Computed values

compound	method	shortest distance across [Å]	interface dipole [eV]
cubic Nb$_{3}$Sn(100)/cubic BaSe(100)	r2SCAN+rVV10	2.62	1.18
hexagonal Ti$_{2}$AlC(0001)/orthorhombic CaZrO$_{3}$(100)	r2SCAN+rVV10	2.03	2.24
hexagonal Zr(0001)/tetragonal AgYTe$_{2}$(100)	r2SCAN+rVV10	2.85	-0.94
orthorhombic Ag$_{3}$Sn(100)/cubic GeTe(110)	r2SCAN+rVV10	2.77	0.04